{"compound": "w-GaN:Lu with Lu at 8.33% of cation sites", "system": "(0001) film at -1% biaxial strain, one quasi-random Ga44Lu4N48 cell", "method": "PBEsol", "remark": "the same calculation in r2SCAN+rVV10 missed its lab check", "ε∞ (E ⊥ c)": 5.93, "ε∞,∥": 6.18}
{"compound": "amorphous Ta2O5 with 4.7 OH per nm²", "system": "reaction O-H* + Hf(NMe2)4 → O-Hf(NMe2)3* + HNMe2 (Hf(NMe2)4 = tetrakis(dimethylamido)hafnium) at a full inhibitor layer of trimethoxy(propyl)silane (bound by Si(nPr)(OMe)3 + H* → SiC5H13O2* + CH4O; 1.6 per nm²), less one molecule per cell,, 1.27 nm² cell, gas at 10 Pa", "method": "transition-state theory on rev-vdW-DF2//r2SCAN+rVV10", "remark": "not checked against measurements; a higher saddle may lie on the way; an unconfirmed saddle; one patch of a glass that a learned potential made; the slab has a lower form; with estimated vibrations", "common logarithm of the rate coefficient for the reverse process (per second) at 250 °C": 0.0, "log10 of the reactive sticking coefficient at 250 °C": -2.5}
{"compound": "gas-phase dissociation GaBr3(PMe3) → GaBr3 + PMe3", "method": "B2GP-PLYP-D3(BJ)//ωB97X-D3(BJ)", "remark": "not checked against measurements", "bond dissociation energy D_0 [eV]": 1.65}
{"compound": "amorphous Si2N2O functionalized with NH2 at 1.7/nm², OH at 3.4/nm² and NH at 3.4/nm²", "system": "reaction O-H* + SiHCl3 → O-SiHCl2* + HCl, 1.18 nm² cell", "method": "HSE06-D3(BJ)//r2SCAN+rVV10", "remark": "not checked against measurements; its edge-sharing tetrahedra may be unusually reactive; one patch of a glass that a learned potential made; the adsorbed by-product has given its proton to another atom; the slab has a lower form", "ΔE_rxn (separated reactants → adsorbed products) [eV]": -1.45, "desorption energy E_des of the gas-phase product [eV]": 0.78}
{"compound": "polar orthorhombic (space group No. 29) ZrO2 co-substituted with La (6.25% of cation sites) and Ti (3.12% of cation sites) plus compensating O-site vacancies (1.56% of O sites)", "system": "stress-free, one quasi-random Zr29La2TiO63 cell", "method": "r2SCAN+rVV10", "cell volume per cation [Å3]": 34.41, "average anion off-centring along the polar direction, relative to the fluorite sites [angstrom]": 0.270}
{"compound": "an isolated pair of neutral He and Zr atoms", "system": "lowest electronic state found, the interaction energy over the bare nuclei's repulsion", "method": "scalar-relativistic r2SCAN", "remark": "not checked against measurements; r2SCAN's free Zr atom has a configuration that isn't the lowest in CCSD(T)", "screening function φ(0.6 Å)": 0.0645, "screening function φ(0.7 Å)": 0.0461, "screening function φ(0.8 Å)": 0.0337, "screening function φ(0.9 Å)": 0.0250, "screening function φ(1 Å)": 0.0184, "screening function φ(1.1 Å)": 0.0134}
{"compound": "halite-type GaN with ytterbium replacing 4.17% of the host cations", "system": "stress-free, one quasi-random Ga46Yb2N48 cell", "method": "r2SCAN+rVV10", "remark": "this method missed its lab check", "relative energy (wurtzite phase = 0) [meV per formula unit]": 817.7}
{"compound": "fluorinated bixbyite In2O3(111), with 3.4 F per nm²", "system": "reaction In(NMe2)* + F* + HNMe2(g) → In(NMe2)2* + HF(g) at a top In atom (originally bonded to 3 O and 3 F), 1.78 nm² cell", "method": "ωB97M-V//r2SCAN+rVV10", "remark": "not checked against measurements; a state may be metastable", "ligand uptake energy (negative = exothermic) [eV]": 1.12}
{"compound": "YAu2", "space_group": "No. 139", "system": "(110) top surface, current in that plane and perpendicular to [1-11], single crystal with fully diffuse surfaces", "method": "r2SCAN + a Boltzmann size-effect model", "remark": "not checked against measurements; its bulk resistivity comes from a calculation that missed its lab check", "resistivity at 295 K for a film thickness of 5 nm [μΩ cm]": 28.6, "resistivity at 295 K for a film thickness of 10 nm [μΩ cm]": 20.1, "resistivity at 295 K for a film thickness of 20 nm [μΩ cm]": 15.5}
{"compound": "Au", "space_group": "Fm-3m", "system": "free-standing 3.1 nm thick (100) film, 15 atomic layers", "method": "RPBE on rescaled r2SCAN geometries", "remark": "not checked against measurements", "formation energy per atom relative to the parent bulk crystal at 0 K [eV per atom]": 0.048, "(E − E_bulk)/A at 0 K (A the nominal surface area) [J/m2]": 0.65}
{"compound": "aqueous equilibrium [TiO(H2O)5]²⁺ + Cl⁻ + H⁺ ⇌ [TiCl(OH)(H2O)4]²⁺ + H2O", "method": "ωB97M-V/SMD//B3LYP-D4 with 12 explicit outer waters", "remark": "not checked against measurements, and ωB97M-V/SMD's mean absolute error on binding constants is 1.8 log units", "log_10 K (25 °C)": -2.3, "ΔrG° at 25 °C [kJ/mol]": 13.1}
{"compound": "fluorinated (0001)-oriented alpha-phase Al2O3, fluorine areal density 10.2×10¹⁴ cm⁻²", "system": "reaction Al(Me2amd)2* + F* → Al vacancy + AlF(Me2amd)2(g) (Me2amd = N,N'-dimethylacetamidinate) at a top Al atom (originally bonded to 3 F and 3 O), in a rebuilt form of the surface, 1.37 nm² cell", "method": "r2SCAN+rVV10", "remark": "not checked against measurements; the starting site has a lower form; the surface has many rebuilt forms, and lower ones may exist", "etch product desorption energy [eV]": 6.37}
{"compound": "gas-phase ion-pair formation e⁻ + Si(OH)(OtBu)3 → Si(OtBu)3⁺ + OH⁻ + e⁻", "method": "PBE0-D3(BJ)//ωB97X-D3(BJ)", "remark": "not checked against measurements", "thermochemical threshold at 0 K [eV]": 9.49}
{"compound": "a-InGaZnO (In:Ga:Zn = 2:2:1)", "system": "Zn atom (neighbours O at 1.88, 2.01 and 2.14 Å; H at 1.61 Å; nearest metal In at 3.27 Å; 1.61 Å from the defect) at interstitial H (charge -1; as H on metal; nearest metals Zn at 1.6 Å, In at 2.1 Å, Ga at 2.7 Å, In at 2.8 Å and In at 3.3 Å)", "method": "LAK ΔSCF on r2SCAN geometries", "remark": "not checked against measurements; a learned potential made the glass; usually not the lowest form at this charge; includes a lasting rearrangement of the glass; without the cell's charged background, about 0.2 eV higher per unit of positive charge", "Zn 2p core-level binding energy shift relative to the Zn average in the defect-free film [eV]": -0.16}
{"compound": "BN", "space_group": "No. 216", "system": "slip by 1/2[1-10] on the (111) plane, in the shuffle set, with 2×10²⁰ free electrons per cm³", "method": "PBEsol on r2SCAN geometries", "remark": "not checked against measurements", "unstable stacking fault energy γ_usf with in-plane relaxation also allowed [mJ/m²]": 6490}
{"compound": "conversion of adsorbed N2H4 and adsorbed oxygen into adsorbed NH2NH and adsorbed OH on Ru(10-11)", "method": "harmonic transition-state theory on rev-vdW-DF2", "remark": "this method missed its lab check on barriers; the barrier may be too low, as DFT didn't follow the whole path", "log10(kf/s⁻¹) at 200 °C, per site at unit coverages": 7.8, "log10(kf/s⁻¹) at 300 °C, per site at unit coverages": 8.6, "log10(kf/s⁻¹) at 400 °C, per site at unit coverages": 9.2, "log10 of the reverse rate constant in s⁻¹ at 300 °C, per site at unit coverages": 6.0}